Formula & Space group & Case & Theory & Remark & net spin moment [μB/atom] \\
\hline
CrPt$_2$Ga & P4/mmm & - & AM05 & - & 0.00 \\
VCo & Pm$\bar{3}$m & +3% strain along the [111] axis, no transverse cell relaxation & r2SCAN & - & 0.99 \\
TiCo$_3$ & R$\bar{3}$m & - & r2SCAN & doubtful & 0.74 \\
URhIn & P$\bar{6}$2m & - & PBEsol & - & 0.62 \\